Calculated properties

r2SCAN meta-GGA gives tetragonal Al5As4Bi (space group I-4) (remark: doubtful) an electron band mass of 0.32 m_e. DFT (PBEsol) gives Mg3ZnGe8O20 (space group Pm) an electron band mass of 0.29 m_e.